First-principles data

Task: estimate the DFT (PBEsol) result for Cd3SeTe2 (space group Cm) (-1% uniaxial strain along [001]) (remark: doubtful: the differences between the cells may be largely numerical noise or rounding).
Answer: hole effective mass mh* harmonically averaged over directions 0.131 m0

Task: estimate the PW91 result for HfZr2O6 (space group C2) (ε_[001] = -1%, uniaxial) (remark: doubtful).
Answer: hole effective mass mh* harmonically averaged over directions 2.171 m0